orthorhombic scandium tantalum indium arsenide (ScTaIn₂As₂) (F222, #22), +0.75% equibiaxial strain in (001)
functional: PW91
volume: 20.2 Å³/atom